Simulation summary

compound; space group; system; theory; remark; calculated E_gap [eV]
KInP2S7; C2, #5; at 0.5 GPa; GW (G0W0 from r2SCAN); -; 3.72
VPt2Al4; R-3m, #166; -; GGA-PBEsol; not the ground state; 0.00